DFT results

| compound | system | theory | remark | quadrupole coupling C_Q of ⁷¹Ga [MHz] | field-gradient asymmetry η |
|---|---|---|---|---|---|
| amorphous phase of InGaZnO4 (3 K/ps quench) | Ga atom (bonded to 4 O; 3.62 Å from the defect) at an O vacancy holding one H (charge +1; as H on metal; the missing O was bonded to 3 In; nearest metals In at 1.9 Å, In at 2.2 Å, In at 2.3 Å, Ga at 2.9 Å and Ga at 3.5 Å) | r2SCAN | such values missed their lab check; a learned potential made the glass; the sign means little, as η is near 1 | -21.9 | 0.92 |